Computed values

cubic Mn₂Rh₆B [Fm3̄m], neutral Hᵢ defect, 36-atom simulation cell, with respect to the elemental phases by DFT-PBEsol => E_f -0.24 eV